Computed values

A neutral Ru vacancy in ZrRuO4 (Cmmm) (24-atom cell) was studied in PBE, where its mean radial shift ⟨Δr⟩ of the defect's first neighbours (negative if inward) equals 0.223 Å and its maximum host-atom displacement equals 0.328 Å.
A (100) slab of monoclinic InScO<sub>3</sub> (C2/m) (5.7 Å slab) was studied in PBEsol, where its electron affinity equals 4.20 eV.
A two-dimensional crystal of rhombohedral AgP<sub>2</sub>BiSe<sub>6</sub> (R-3) (N = 2 layers) was studied in PBE+D3(BJ), where its ionization potential (IP) equals 5.43 eV.
Within SCAN, a (11-20) slab of rhombohedral Pb<sub>4</sub>SnSeTe<sub>4</sub> (R3m) (4.6 Å slab) (remark: doubtful: it includes the strain energy of another functional's geometry) is found to have a surface energy of 0.21 J/m².
Within LDA, a two-dimensional crystal of monoclinic HfZrSe<sub>2</sub>Te<sub>2</sub> (Pm) (N = 2 layers) (remark: doubtful: the k-mesh, or the interpolation on it, may be too coarse) is found to have a DOS within ~0.2 eV of E<sub>F</sub> of 0.196 states/eV per atom.
A two-dimensional crystal of orthorhombic Sb<sub>2</sub>Te<sub>3</sub> (Pnma) (1-layer-thick film) was studied in PBE+D3(BJ), where its electron affinity equals 4.01 eV.
A zirconium atom occupying a hafnium lattice site in hexagonal HfN (P6<sub>3</sub>/mmc) (doped with 25% zirconium and biaxially strained by -3% in the (0001) plane) was studied in PBE, where its unit-cell parameter a equals 3.056 Å, its lattice parameter c equals 5.549 Å, its average bond length at the dopant site (6 nearest neighbors) equals 2.266 Å and its atomic volume change ΔΩ/Ω<sub>0</sub> equals 0.448 %.
Within rSCAN, a sheet of In2AlGaSe4 (remark: doubtful) is found to have an electron affinity of 4.24 eV.
Within r2SCAN, ordered In0.2Ga0.2Al0.6Sb (Cm) is found to have a density of 4.767 g/cm³, a nearest-neighbor distance averaged over all atoms of 2.683 Å, a unit-cell parameter a of 22.94 Å, a lattice parameter b of 4.417 Å, a lattice parameter c of 6.246 Å and an angle between the a and c axes of the conventional cell of 105.8 deg.
rhombohedral V<sub>2</sub>MnGaO<sub>6</sub> (R3) was studied in PBE+U, where its magnetization M equals 0.80 Bohr magnetons per atom.
The (001) surface of NaH (Fm-3m) (16.8 Å film) was studied in HSE06@PBE, where its ionization potential (IP) equals 4.92 eV.
tetragonal Ti<sub>4</sub>CN (I-4m2) was studied in LDA, where its formation energy per atom equals -1.17 eV per atom.
A (110) slab of cubic Cu<sub>4</sub>OS (P-43m) (9.6 Å slab) was studied in PBE+U (remark: doubtful: it includes the strain energy of another functional's geometry), where its surface energy equals 0.53 J/m².
Within HSE06@PBE, a sheet of BiAsSe2Te (R3m) (2 layers) (remark: doubtful) is found to have an electron affinity of 4.69 eV.
A sheet of As2Te3 was studied in HSE06@PBE, where its ionization potential (IP) equals 5.29 eV.
monoclinic SnPb<sub>2</sub>Mg<sub>3</sub>Se<sub>6</sub> (C2/m) was studied in PBE, where its longitudinal sound velocity v<sub>l</sub> (polycrystalline) equals 3.923 km/s, its polycrystalline transverse sound velocity equals 2.182 km/s and its Debye temperature Θ<sub>D</sub> from the average sound velocity equals 247.0 K.